Simulation summary

## MoReS$_{4}$ [Pm, No. 6], 2D sheet, number of layers: 2
vdW-DF-cx results
N(E) within ~0.2 eV of E$_{F}$: 0.490 states/eV per atom

## PtSeTe [P3m1, No. 156], 2D sheet, number of layers: 3
DFT (r2SCAN) results
N(E) within ~0.2 eV of E$_{F}$: 0.241 states/eV per atom